First-principles data

According to HSE06, monoclinic Al2Zn3Te6 [#5] has a computed bandgap of 2.26 eV.

At the HSE06 level, MgZn26O27 [F-43m] shows a ΔEf of -1.57 eV atom⁻¹.

According to r²SCAN+rVV10, a (100)-oriented surface of tetragonal Zn2SiS4 [#121] has a γ_surf of 0.60 J m⁻².

According to r²SCAN+rVV10, rhombohedral Zr3O2 [#166] has a ΔEf of -2.17 eV atom⁻¹.

According to r²SCAN+rVV10, orthorhombic PdLaSr [#63] has a bulk modulus of 30 GPa.

At the G0W0 from r²SCAN level, orthorhombic Y3SbO7 [#63] shows a computed Eg^QP (G₀W₀) of 5.51 eV.

According to r²SCAN+rVV10, monoclinic CuSi2P3 [#9] has a net magnetic moment μ of 0.00 μB per atom.

At the r2SCAN level, Co7IrPd24 [Pm-3m] shows a net magnetic moment μ of 0.75 μB per atom.